Simulation summary

| Formula | Symmetry | Functional | Result |
|---|---|---|---|
| SrBi2ZrO6 | R3 | DFT (PBEsol) | elastic constant C$_{33}$ 97.65 GPa; elastic constant C$_{44}$ 29.51 GPa; Poisson's ratio (Voigt–Reuss–Hill average) 0.400; polycrystalline P-wave velocity 3.917 km/s |
| chalcopyrite MgSiSb$_{2}$ | - | DFT (PBEsol) | elastic constant C$_{33}$ 54.69 GPa; elastic constant C$_{44}$ 27.51 GPa; Poisson's ratio (Voigt–Reuss–Hill average) 0.321; polycrystalline P-wave velocity 4.211 km/s; S-wave velocity of the polycrystalline material 2.164 km/s; elastic Debye temperature θ$_{D}$ 232.2 K |
| rhombohedral KAlSbH | R3m | DFT (PBEsol) | elastic constant C$_{33}$ 42.30 GPa; elastic constant C$_{44}$ 10.62 GPa; Poisson's ratio (Voigt–Reuss–Hill average) 0.255; polycrystalline P-wave velocity 3.997 km/s; S-wave velocity of the polycrystalline material 2.291 km/s; elastic Debye temperature θ$_{D}$ 257.5 K |
| CuAg | P6/mmm | DFT (PBEsol) | elastic constant C$_{33}$ 171.1 GPa; elastic constant C$_{44}$ 23.07 GPa; Poisson's ratio (Voigt–Reuss–Hill average) 0.360; polycrystalline P-wave velocity 4.146 km/s; S-wave velocity of the polycrystalline material 1.938 km/s; elastic Debye temperature θ$_{D}$ 257.1 K |
| BaZn4Si3 | P4/mmm | DFT (PBEsol) | elastic constant C$_{33}$ 136.4 GPa; elastic constant C$_{44}$ 54.22 GPa; Poisson's ratio (Voigt–Reuss–Hill average) 0.250; polycrystalline P-wave velocity 4.983 km/s; S-wave velocity of the polycrystalline material 2.876 km/s; elastic Debye temperature θ$_{D}$ 360.2 K |
| trigonal YScZn$_{2}$Ga$_{2}$ | P$\bar{3}$m1 | DFT (PBEsol) | elastic constant C$_{33}$ 118.8 GPa; elastic constant C$_{44}$ 69.07 GPa; ħω_p (directional average) 3.982 eV; Drude ħω_p (ab-plane component) 4.548 eV; ħω_p,c 2.491 eV; mean ρ$_{0}$ × λ over crystal directions 14.97 10⁻¹⁶ Ω m² |
| AgAlSe2 | R-3m | DFT (PBEsol) | elastic constant C$_{33}$ 233.8 GPa; elastic constant C$_{44}$ 1.94 GPa; Poisson's ratio (Voigt–Reuss–Hill average) 0.388 |
| tetragonal TiNb$_{2}$Ru$_{5}$Al$_{2}$ | P4/mmm | DFT (PBEsol) | elastic constant C$_{33}$ 404.9 GPa; elastic constant C$_{44}$ 95.64 GPa; Poisson's ratio (Voigt–Reuss–Hill average) 0.296; polycrystalline P-wave velocity 6.442 km/s; S-wave velocity of the polycrystalline material 3.470 km/s; elastic Debye temperature θ$_{D}$ 474.9 K |